compound  space group  case  method  remark  surface energy [J/m2]
(1 0 0)-oriented orthorhombic SrCo₂GeN surface  Cmcm, orthorhombic  5.8 Å thin film  r²SCAN  -  1.56
(112̄0)-oriented hexagonal Zr₄ZnGaC₂ surface  P6̄m2, hexagonal  6.6 Å thin film  LDA  doubtful: it includes the strain energy of another functional's geometry  1.98
(101̄1)-oriented rhombohedral LaLuO₃ surface  R3̄, rhombohedral  9.6 Å thin film  MACE-MPA-0 (machine-learned potential)  -  1.29
(112̄0)-oriented rhombohedral YRhAl₄Ge₂ surface  R3̄m, rhombohedral  6.1 Å thin film  HSE  doubtful: it includes the strain energy of another functional's geometry  1.36